1. 4H-SiC in P63mc, F on C's site next to vanadium (V, which isn't a vacancy) on Si's site, 4H polytype, charge +3, spin 1/2, on the quasi-cubic site of C and the quasi-cubic site of Si, about C1 symmetry, nucleus: C with 3 Si at 1.86 to 1.87 Å and 1 V at 1.96 Å, 1.96 Å from the atom with the most spin: PBEsol on HSE06 geometries isotropic ¹³C hyperfine coupling a -11.0 MHz, axial ¹³C hyperfine coupling b (A∥ = a + 2b) 3.90 MHz, net spin on the atom (in its Voronoi cell) 0.036 electrons